Calculated properties

crystal  space group  theory  result
CuLi4TeO6  C2  r2SCAN+U  average atomic basin volume of lithium from Bader analysis 3.0 Å^3; average atomic basin volume of copper from Bader analysis 9.0 Å^3; average atomic basin volume of tellurium from Bader analysis 8.3 Å^3; average atomic basin volume of oxygen from Bader analysis 13.7 Å^3
BaIrAl4  Pmma  r2SCAN  average atomic basin volume of barium from Bader analysis 28.0 Å^3; average atomic basin volume of iridium from Bader analysis 42.1 Å^3; average atomic basin volume of aluminum from Bader analysis 14.9 Å^3
TiFeGe2  P4/nmm  r2SCAN  average atomic basin volume of titanium from Bader analysis 10.5 Å^3; average atomic basin volume of iron from Bader analysis 12.5 Å^3; average atomic basin volume of germanium from Bader analysis 18.4 Å^3
Rb5CuP2  P63/mmc  r2SCAN+rVV10  average atomic basin volume of rubidium from Bader analysis 31.4 Å^3; average atomic basin volume of copper from Bader analysis 24.7 Å^3; average atomic basin volume of phosphorus from Bader analysis 46.2 Å^3
Sn2GaY8  C2/m  r2SCAN  average atomic basin volume of yttrium from Bader analysis 23.8 Å^3; average atomic basin volume of gallium from Bader analysis 41.1 Å^3; average atomic basin volume of tin from Bader analysis 43.9 Å^3
Al3Zn3Mg  P6_3/m  r2SCAN  average atomic basin volume of magnesium from Bader analysis 6.1 Å^3; average atomic basin volume of zinc from Bader analysis 19.9 Å^3; average atomic basin volume of aluminum from Bader analysis 15.7 Å^3
ZrNbB2  Amm2  r2SCAN  average atomic basin volume of zirconium from Bader analysis 12.9 Å^3; average atomic basin volume of niobium from Bader analysis 15.0 Å^3; average atomic basin volume of boron from Bader analysis 10.9 Å^3
RhTa2S6  C2/m  r2SCAN+rVV10  average atomic basin volume of rhodium from Bader analysis 16.8 Å^3; average atomic basin volume of tantalum from Bader analysis 11.6 Å^3; average atomic basin volume of sulfur from Bader analysis 22.2 Å^3